1. delafossite CuScO2 in R-3m: HSE06 bulk modulus 147 GPa
2. CoNi2Cu intermetallic in P4/mmm, #123: EAM (force field) bulk modulus 161 GPa
3. Li2GeZrSe4 in P2/m: PBEsol bulk modulus 47 GPa
4. Ag4Hg2SeSI4 in Cm, #8: PET-OMat-S (machine-learned potential) bulk modulus 18 GPa